compound; system; functional; remark; result
amorphous oxide of In and Ga in the atomic ratio 1:5; O atom (bonded to 1 In and 2 Ga at 1.85 to 2.08 Å), quenched, defect-free, sample ID 6; r2SCAN with semicore states; "such values missed their lab check; a learned potential made the glass"; quadrupole coupling C_Q of ¹⁷O 5.46 MHz
hydroxylated (101) face of α-cristobalite SiO₂ with 4.9 OH nm⁻² present as single silanols; band of the O-H stretch of hydrogen-bonded OH bonded to Si (one mode per cell) at the reacting site after the step Ta-O-H* + HfCl4 → Ta-O-HfCl3* + HCl (earlier: TaCl5 binds at O-H and loses Cl as HCl, then H2O replaces the grafted group's Cl with OH, releasing HCl (four times)), 1.6 nm² supercell; rev-vdW-DF2; the product may have lower forms; mean length of the stretching bonds 0.989 Å